DFT results

When the (310) facet of CuAl2 in I4/mcm, no. 140 (outer planes as cut: Cu2/Al/Al/Al at depths of 0.0/0.3/0.4/1.6 Å, axes: 6.0 × 6.0 × 4.9 Å) is calculated with RPBE//rev-vdW-DF2 (remark: not checked against measurements), the surface energy per unit area (at mid-range chemical potentials) is 1.34 J/m2.
When C diffusion toward the bulk at the W(110) surface (carbon at 1.8 atoms per nm², moving from its lowest energy minimum at depths up to 2.15 Å to its lowest at depths of 2.15 to 4.3 Å) is calculated with RPBE + harmonic transition-state theory on rescaled rev-vdW-DF2 geometries and vibrations, the lg(k/s⁻¹) at 200 °C is -13.0, the lg(k/s⁻¹) at 300 °C is -8.4 and the lg(k/s⁻¹) at 400 °C is -5.2.
When CCHCH2O* dissociation to CCHCHO* + H* at the (0001) surface of cobalt is calculated with rev-vdW-DF2, the stretched C-H bond length in the TS geometry (bond breaking) is 1.52 Å, the ν‡ (magnitude of the imaginary frequency, fixed slab) is 965 cm⁻¹, the transition-state net Bader charge of the adsorbate is -1.15 e and the E_ZPE(TS) − E_ZPE(IS) is -0.17 eV.
We ran PBEsol ΔSCF on r2SCAN geometries on an O dopant on a N site adjacent to a C dopant on a Si site (O(N)–C(Si)) in β-Si3N4 (charge -1, on the N site with 3 Si at 1.73 to 1.74 Å, atom: O with 2 Si at 1.63 to 1.64 Å, part of the defect) (remark: such values missed their lab check) and found that its O 1s core-level binding energy shift relative to substitutional O on the N site in charge state +1 is -2.43 eV.
We ran r2SCAN+rVV10 on the reaction Hf(NMe2)4 → HfC8H24N4(H)* (in which the surface's O-H bond parts, with what it took from the surface in brackets; Hf(NMe2)4 = tetrakis(dimethylamido)hafnium) at a full inhibitor layer of pivalic acid (bound by tBuCOOH + OH* → C5H9O2* + H2O; 3.3 per nm²) on amorphous HfO2 surface bearing 6.7 OH groups per nm² (A = 1.19 nm² per cell) (remark: not checked against measurements; a product has no bond to the surface, and might desorb; one patch of a glass that a learned potential made) and found that its reaction energy before product desorption, relative to the separated reactants is 0.48 eV.
We ran B2GP-PLYP-D3(BJ)//ωB97X-D3(BJ) on the gas-phase dissociation WF6(NHMe2) → WF5(NHMe2) + F (remark: not checked against measurements) and found that its 0 K bond dissociation energy is 3.88 eV.
When the isolated neutral Y–Y diatomic system (ΔE = E_pair − ΣE_atom, lowest electronic state identified) is calculated with scalar-relativistic r2SCAN (remark: not checked against measurements), the pair potential V(r) at r = 0.3 Å is 9493.6 eV, the pair potential V(r) at r = 0.35 Å is 6334.1 eV, the pair potential V(r) at r = 0.4 Å is 4448.8 eV, the pair potential V(r) at r = 0.45 Å is 3247.5 eV, the pair potential V(r) at r = 0.5 Å is 2323.7 eV and the pair potential V(r) at r = 0.6 Å is 1264.9 eV.
When the band of the antisymmetric C-H stretch of CH3 bonded to Si (16 modes per cell) on α-cristobalite SiO2(101) with 4.9 Si-CH3 per nm² (in-plane cell area of 1.6 nm²) is calculated with r2SCAN+rVV10, the average interatomic distance in the bonds that stretch is 1.093 Å and the interatomic force constant along the bond axis, from the Cartesian Hessian is 30.4 eV/Å².
When a N-on-B antisite defect (N(B)) in BN in F-43m, no. 216 (energetically preferred configuration in each charge state) is calculated with DD-r2SCAN (remark: not checked against measurements), the V_rel (q = +2, E_F = VBM) is -0.1 Å^3, the V_rel (q = +2, E_F = CBM) is 1.1 Å^3, the dE_f/dε_∥ ((001) biaxial strain, tension positive, charge state +2, E_F = E_VBM) is 5 meV/% and the strain coefficient of the formation energy for uniaxial stress along [110], tension positive, charge state q = +2, E_F = VBM is 3 meV/%.
When Hf single atom on defective free-standing 1H-MoSe2 monolayer with a four-atom vacancy (1 Mo + 3 neighbouring Se) cut from the upper side is calculated with r2SCAN+rVV10 (remark: this method missed its lab check), the binding strength at the deepest site, measured from the isolated atom (positive if bound) is 8.39 eV, the most favourable site energy per Hf atom relative to bulk Hf is -1.71 eV and the relative energy of the deepest site (zero: adatom on pristine sheet) is -6.08 eV.
When an As_Si substitutional defect at the Σ5 (210)[001] symmetric tilt GB in NiSi2 (fluorite) (on a Si site at a distance of 1.3 Å from the grain boundary plane, 1 solute atom per 1.30 nm² of boundary) is calculated with r2SCAN (remark: not checked against measurements), the bulk-to-segregation-site energy difference for the solute, substitutional in bulk NiSi2 as reference (negative = exothermic segregation) is -0.45 eV.
When an O atom (neighbours Ga at 1.85 Å (which has 4 O), Ga at 1.87 Å (4 O), In at 2.14 Å (5 O)) in amorphous multicomponent oxide with In, Ga and Zn cations in a mole ratio of 1:2:1 (quenched sample no. 1, free of defects, convolved with a 1 eV broadening function, energies calibrated on the observed peak of ZnO) is calculated with r2SCAN with half a core hole (remark: such values missed their lab check; a learned potential made the glass), the O K-edge XANES onset energy at σ = 0.25 Mb is 532.81 eV, the intensity-weighted mean energy of the O K-edge absorption (528–548 eV) is 538.75 eV and the X-ray energy at which the O K-edge absorption has its only peak is 536.3 eV.
We ran rev-vdW-DF2 on *C2H5 → *CH3CH + *H on the Al/Rh-terminated RhAl(110) facet and found that its stretched C-H bond length in the TS geometry (bond breaking) is 1.68 Å, its ν‡ (magnitude of the imaginary frequency, fixed slab) is 711 cm⁻¹, its transition-state net Bader charge of the adsorbate is -0.41 e and its E_ZPE(TS) − E_ZPE(IS) is -0.15 eV.
We ran CCSD(T)//ωB97X-D3(BJ) on the gas-phase dissociative electron attachment e⁻ + Zr(MeCp) → Zr⁻ + MeCp (remark: not checked against measurements; a ground state's spin is unsure; an atom's spin-orbit lowering may be too small) and found that its E_th (thermochemical, 0 K) is 3.66 eV.
When the gas-phase dissociative ionization e⁻ + La(iPr-fmd) → La + iPr-fmd⁺ (rearranged) + 2 e⁻ (iPr-fmd: N,N'-diisopropylformamidinato) is calculated with r2SCAN-D4//ωB97X-D3(BJ) (remark: not checked against measurements; a ground state's spin is unsure; an atom's spin-orbit lowering may be too small), the E_th (thermochemical, 0 K) is 9.73 eV.
We ran r2SCAN on the N interstitial adjacent to a native C interstitial (N(i)–C(i)) in 4H-SiC in P6_3mc, no. 186 (4H polytype, charge -1, C1 symmetry, local vibrational mode: the 3rd highest of 7) and found that its kinetic energy fraction of the mode localized on a C neighbor at 1.45 Å from the defect N is 0.56, its mode kinetic energy fraction on the defect N is 0.23, its mode kinetic energy fraction on the defect C is 0.07, its kinetic energy fraction of the mode localized on a Si neighbor at 1.65 Å from the defect N is 0.03, its modal kinetic energy fraction (one C at 1.51 Å from the defect C) is 0.03 and its polar angle θ of the displacement relative to c (defect N) is 68 degrees.
We ran CCSD(T) with measured sublimation enthalpies on the reaction Ru(dmpd)2(g) + 9 H2(g) → Ru(s) + 4 C2H4(g) + 6 CH4(g) (dmpd: 2,4-dimethylpentadienyl) and found that its ΔH_rxn(298 K) is -4.01 eV.
We ran r2SCAN on a Ga atom (neighbours O at 1.79, 1.85, 1.86 and 1.94 Å; nearest metal Zn at 2.76 Å; 1.73 Å from the defect) at an O vacancy (charge +2; the missing O was bonded to 2 In and 1 Ga; nearest metals Ga at 1.7 Å, In at 2.5 Å, In at 2.7 Å, Zn at 3.1 Å and In at 3.4 Å) in low-density amorphous InGaZnO4 (4.75 g/cm³) (remark: not checked against measurements; a learned potential made the glass; without the cell's charged background, about 0.2 eV higher per unit of positive charge; with the core hole its sign may differ) and found that its Ga 1s binding energy shift in the initial-state approximation, relative to the Ga mean in the pristine film is 0.56 eV and its Ga 1s binding energy shift in the initial-state approximation, relative to the same atom without the defect is 0.56 eV.
Experimentally, Si (Fd-3m) has a defect level below the conduction band of 0.22 eV (for Ta, acceptor, probably interstitial) and a defect level below the conduction band of 0.22 eV (for Ta, acceptor, interstitial). We ran HSE06 on the Ta interstitial (Ta(i)) in Si (remark: a lower state may be missing; spin-orbit coupling matters here, and is left out; less sure for a partly filled d or f shell; this method missed its lab check) and found that its (0/−) thermodynamic transition level above the valence band edge is 1.02 eV and its (0/−) thermodynamic transition level below the conduction band edge is 0.12 eV.
When HCOOH* dissociation into HCO* and OH* on Cl-precovered Rh(111) (6.0 Cl/nm²) (in-plane cell area 1.01 nm²) is calculated with harmonic transition-state theory on optB88-vdW//rev-vdW-DF2 (remark: the same calculation in rev-vdW-DF2 missed its lab check on clean surfaces' barriers; the barrier may be too high, as the path starts above the reactants' lowest state), the log₁₀ of the forward rate constant k_f (s⁻¹) at 200 °C is 1.1, the log₁₀ of the forward rate constant k_f (s⁻¹) at 300 °C is 3.1, the log₁₀ of the forward rate constant k_f (s⁻¹) at 400 °C is 4.4, the log10 of the backward rate constant in site⁻¹ s⁻¹ at 300 °C and unit coverages is 8.2 and the decadic logarithm of the reactive sticking coefficient at 300 °C in the absence of blocking by the layer is -7.3.
When the aqueous cleavage of the Si-N bond of SiF3-NHSiH3 (a cluster model of silicon nitride) by NH2OH (by its O) (3 additional explicit H₂O, etchant at 1 mol L⁻¹, associative reaction path) is calculated with ωB97M-V/C-PCM//B3LYP-D4 (remark: this method missed its lab check; no saddle was found, so a constrained structure stands in for it), the ΔG‡(TS1) vs. separated reactants (Si–O formation, 25 °C) is 37.0 kJ/mol.
We ran ωB97M-V//ωB97X-D3(BJ) on the gas-phase dissociative electron attachment e⁻ + PtF2 → PtF⁻ + F (remark: not checked against measurements) and found that its E_th (thermochemical, 0 K) is 2.31 eV.
We ran CCSD(T)//ωB97X-D3(BJ) on the gas-phase reaction e + SnH2(NH2) → SnH(NH2) + H⁺ + 2e (remark: not checked against measurements) and found that its E_th (thermochemical, 0 K) is 15.04 eV.
When Ti-Si divacancy in TiSi2 in Fddd (with a the shortest axis and c the longest) is calculated with PBEsol + transition-state theory with r2SCAN vibrations (remark: the same calculation in r2SCAN missed its lab check on diffusion in compounds; a lower path may exist), the log10 of the defect diffusion coefficient along the a axis in cm²/s at 300 °C is -15.4.
When the aqueous equilibrium [TaO(OH)3(H2O)2] + C4H6O5 ⇌ [Ta(C4H4O5)(OH)3(H2O)] + 2 H2O (ligand, in any protonation state: L-malate) is calculated with DLPNO-CCSD(T)/CBS//B3LYP-D4 plus ωB97M-V/SMD solvation with no outer waters (remark: not checked against measurements, and ωB97M-V/SMD's mean absolute error on binding constants is 8.1 log units), the common logarithm of the reaction equilibrium constant at 25 °C is 7.6.
We ran LC-ωPBE-D3(BJ)/SMD//B3LYP-D4 on the acidic hydrolysis of the SiC or SiCO cluster model Si(OH)3-CH2SiH3 at its Si–C bond by H3O⁺ in the aqueous phase (adduct-free direct pathway, 1 M etchant, 4 added explicit waters) (remark: this method missed its lab check; probably too high, as the hydronium must stay beside the bond) and found that its Δ‡G at 25 °C (greatest increase from the reactants or any preceding local minimum) is 162.3 kJ/mol and its common logarithm of the transition-state theory (TST) rate per bond per second in 1 molar etchant at 25 °C is -15.6.
We ran r2SCAN on an O atom (bonded to 3 In; 2.95 Å from the defect) at an O vacancy holding one H (charge +1; as H on metal; the missing O was bonded to 3 In; nearest metals In at 2.0 Å, In at 2.1 Å, In at 2.8 Å, In at 3.3 Å and In at 3.7 Å) in non-crystalline In-Zn oxide of metal composition In:Zn = 2:1 (remark: such values missed their lab check; a learned potential made the glass) and found that its ¹⁷O C_Q is -5.62 MHz and its quadrupolar asymmetry parameter η_Q is 0.61.
We ran r2SCAN on an O atom (bonded to 2 In and 1 Ga; 3.91 Å from the defect) at interstitial H (charge -1; as H on metal; nearest metals In at 1.9 Å, In at 2.0 Å, In at 2.2 Å, Zn at 2.9 Å and Ga at 3.2 Å) in amorphous multicomponent oxide with In, Ga and Zn cations in a mole ratio of 2:2:1 (remark: not checked against measurements; a learned potential made the glass; usually not the lowest form at this charge; without the cell's charged background, about 0.2 eV higher per unit of positive charge; with the core hole its sign may differ) and found that its O 1s binding energy shift in the initial-state approximation, relative to the O mean in the pristine film is 0.37 eV and its O 1s binding energy shift in the initial-state approximation, relative to the same atom without the defect is -0.04 eV.
When Si adsorbed on Ta(110) (1.6 Si/nm², most stable site) is calculated with r2SCAN+rVV10 on rescaled rev-vdW-DF2 geometries (remark: the same calculation in rev-vdW-DF2 missed its lab check on pure metals), the adsorption energy (Si taken from solid Si, negative if exothermic) is -0.77 eV.
When a Ga atom (bonded to 5 O; 3.99 Å from the defect) at interstitial H (charge -1; as a hydroxyl; nearest metals Ga at 2.6 Å, In at 2.7 Å, In at 2.8 Å, In at 2.9 Å and Zn at 2.9 Å) in amorphous In-Ga-Zn oxide (In:Ga:Zn = 1:4:1) is calculated with r2SCAN (remark: not checked against measurements; a learned potential made the glass; metals trap two of the electrons, and in HSE06 such forms are almost never as stable as charge +1; includes a lasting rearrangement of the glass; without the cell's charged background, about 0.2 eV higher per unit of positive charge; with the core hole its sign may differ), the Ga 1s binding energy shift in the initial-state approximation, relative to the Ga mean in the pristine film is -0.17 eV and the Ga 1s binding energy shift in the initial-state approximation, relative to the same atom without the defect is -0.30 eV.
When P21/c HfO2 with 6.25% of the cations replaced by Ti (epitaxially strained to the (111) plane of the polar phase at -3% biaxial strain, in its own lowest-energy orientation, single Hf30Ti2O64 SQS) is calculated with HSE06 on r2SCAN+rVV10 geometries (remark: not checked against measurements; the monoclinic phase is strongly distorted), the calculated band gap (counting any defect levels) is 5.00 eV.
When a vacancy on the In sublattice (V(In)) in bixbyite In2O3 in Ia-3, no. 206 (6-fold O-coordinated In site, mean distance 2.19 Å, total magnetic moment 0 μB for q = -1 and 1 μB for q = -2, metastable configuration for q = -1) is calculated with r2SCAN (remark: one charge is never the lowest (negative U); a lower electronic state was found; less sure for a partly filled level; such values missed their lab check), the free-to-bound emission linewidth at 0 K (electron capture in charge state -1) is 0.31 eV.